First-principles data

DFT (r2SCAN) gives a Zn atom (with a share of the trapped electrons; neighbours O at 1.85 and 2.19 Å; nearest metal Ga at 2.41 Å; 3.82 Å from the defect) at interstitial H (charge -1; as a hydroxyl; nearest metals Zn at 2.4 Å, Ga at 2.5 Å, Ga at 2.6 Å, Zn at 2.7 Å and Ga at 3.0 Å) in amorphous Ga-Zn oxide (Ga:Zn = 1:1) (remark: a learned potential made the glass; metals trap two of the electrons; includes a lasting rearrangement of the glass) a number of s electrons gained within the atom's sphere on introducing the defect of 0.10. HISS gives Al on Si's site next to Zr on Si's site in α-quartz SiO2 (space group P3221) (net spin 1 μB at charge 0 and 0 μB at charge -1) (remark: the pair isn't bound at some charges; such values missed their lab check) a vertical emission energy for radiative electron capture at charge state 0 of 5.02 eV, a vertical excitation energy from the defect level to the CBM, initial charge state -1 of 8.19 eV, an Eem for hole capture at q = -1 (vertical, if radiative) of 0.78 eV and a Franck-Condon photoionization energy for hole release from charge 0 of 3.95 eV. binary-encounter-Bethe (BEB) theory on G0W0 levels//ωB97X-D3(BJ) predicts that gaseous AlCl (name: aluminium monochloride) (remark: not checked against measurements) has a k_ion (Maxwellian electrons, kBT = 2 eV) of 3.7e-16 m³/s, a k_ion (Maxwellian electrons, kBT = 3 eV) of 2.6e-15 m³/s, a k_ion (Maxwellian electrons, kBT = 5 eV) of 1.5e-14 m³/s and a k_ion (Maxwellian electrons, kBT = 10 eV) of 6.4e-14 m³/s. r2SCAN ΔSCF on r2SCAN+rVV10 geometries gives an O atom (bonded to H and C, and to Ga of the surface) of intact adsorbed iPrOH on clean GaAs(110) (coverage 0.74 per nm²) (remark: its lab check passed, but had no case like this) a binding energy Eb of the oxygen 1s level with respect to the vacuum level of the surface without adsorbates (calibrated to one measured line) of 538.24 eV.